Calculated properties

Q: What does r2SCAN meta-GGA give for a Heusler ScAu2In(110) slab?
A: The surface energy is 1.06 J/m².

Task: estimate the r2SCAN meta-GGA result for a Si31Bi(111) slab (space group I-43m).
Answer: surface energy 1.44 J/m²

Task: estimate the r2SCAN+rVV10 result for an Y2SbSe(001) slab (space group P4/mmm).
Answer: surface energy 0.75 J/m²

Q: What does r2SCAN meta-GGA give for the (211) surface of LaMg2Ga2 (space group P4/mmm)?
A: The surface energy is 1.08 J/m².